Calculations on orthorhombic Hf2TaCo2 in Immm with r2SCAN meta-GGA yield a K_0 of 175 GPa.
With r2SCAN meta-GGA, we obtain for orthorhombic Ca2NiB10 in Pbam a closest B–B contact distance of 1.67 Å, a first-neighbor distance r(Ni–B) of 2.07 Å and a first-neighbor distance r(Ca–B) of 2.85 Å.
With r2SCAN meta-GGA, we obtain for triclinic Au3Ge2Sb2 in P-1 a mean Au Bader volume of 22.9 Å3, a mean Ge Bader volume of 17.1 Å3 and a mean Sb Bader volume of 24.4 Å3.
With r2SCAN shifted to the HSE06 gap, we obtain for monoclinic LaFeN3 in C2/m a calculated blueshift of the absorption onset from the bandgap of 0.06 eV, a photon energy at which the direct absorption coefficient reaches 10 μm⁻¹ of 2.08 eV, an α_dir(589 nm) of 11 per μm and an ideal solar cell efficiency for a 0.5 μm thick absorber with direct absorption only of 26.1 %.